Computed values

When TiCoNi2Ge2 in P4mm is calculated with PET-OMat-S (machine-learned potential), the bulk modulus is 141 GPa.
When Nb5Al2C2N in R-3m is calculated with DFT (PBEsol), the heat of formation is -0.72 eV atom⁻¹.